{"formula": "hexagonal YPbAsI2", "sg": "No. 187", "xc": "optB88-vdW", "theoretical band gap Eg [eV]": 0.7}
{"formula": "trigonal TiCrTe2", "sg": "No. 164", "xc": "DFT-PBE", "mean Fermi velocity ⟨vF⟩ [10⁵ m/s]": 2.505, "spin polarisation in the vicinity of the Fermi level [%]": 4.01, "maximum spin magnetic moment on a single atom [μ_B]": 3.594}